Simulation summary

Ru2Ir in P-3m1 was studied in PW91, where its volume per atom equals 14.1 Å³/atom.

PdRh in P4/mmm was studied in PBEsol, where its ρ equals 12.36 g cm⁻³, its mean distance to the closest neighbouring atom equals 2.705 Å, its Pd–neighbour distance averaged over the 12 closest atoms equals 2.709 Å and its Rh–neighbour distance averaged over the 12 closest atoms equals 2.709 Å.